Simulation summary

[HSE06 ΔSCF] Si(001)–SiO₂ interface model 3, Si atom (bonded to 1 O at 1.66 Å and 3 Si at 2.37 to 2.61 Å; 1.4 Å from the defect's centre; 0.9 Å into the Si from the interface) at an O vacancy (charge 0; 0.4 Å into the Si from the interface) in a stack (remark: atoms' shifts narrowly missed their lab check; one small model of the interface; the frozen core made Si's shifts 12% too large in test molecules): Si 2p CLS vs. the same atom with the defect absent = -0.59 eV